DFT results

At the HSE06 level, a sodium atom occupying an aluminum lattice site (NaAl) in α-aluminium oxide (charge +1, spin 3/2, about C3 symmetry, nucleus: Al with 6 O at 1.83 to 2.00 Å, 1.86 Å from the atom with the most spin, mean of 3 alike) (remark: the ground state is unsure; the isotropic part lacks core polarization) shows a smallest-magnitude principal component of A(²⁷Al) of -4.88 MHz, a principal ²⁷Al hyperfine coupling of second-largest magnitude of -5.64 MHz and a largest-magnitude principal value of the ²⁷Al hyperfine tensor of -6.04 MHz.

According to HSE06, the carbon–carbon complex (CN–CN) in aluminium nitride (charge -1, spin 1/2, about Cs symmetry, nucleus: Al with 2 N at 1.89 Å and 2 C at 1.94 to 1.97 Å, 1.97 Å from the atom with the most spin) (remark: the isotropic part lacks core polarization) has a smallest-magnitude principal component of A(²⁷Al) of -35.8 MHz, a principal ²⁷Al hyperfine coupling of second-largest magnitude of -77.2 MHz and a largest-magnitude principal value of the ²⁷Al hyperfine tensor of -77.7 MHz.